Computed values

Compound & System & Theory & Remark & ΔE_rxn of O vacancy filling (½N2 reference, charge 0 → -1, EF = EC, negative when favored) [eV] & ΔE_rxn of O vacancy filling (½N2 reference, charge +2 → -1, EF = EC, negative when favored) [eV] \\
\hline
N on O's site in amorphous InGaZnO4 & at an O site originally bonded to Zn at 1.91 Å, In at 2.16 Å, In at 2.16 Å, In at 2.29 Å & HSE06 & a learned potential made the glass; not checked against measurements, and a related check on crystals missed; one site in one model & 0.30 & -0.64 \\